Calculated properties

CaBiF$_{6}$ (R-3, rhombohedral) / r2SCAN / r.m.s. amplitude of thermal vibration of Ca along the c-axis at T = 298 K 0.115 Å / root-mean-square displacement of calcium perpendicular to the c axis at 298 K 0.126 Å / r.m.s. amplitude of thermal vibration of Bi along the c-axis at T = 298 K 0.107 Å / root-mean-square displacement of bismuth perpendicular to the c axis at 298 K 0.120 Å / r.m.s. amplitude of thermal vibration of F along the c-axis at T = 298 K 0.185 Å / root-mean-square displacement of fluorine perpendicular to the c axis at 298 K 0.172 Å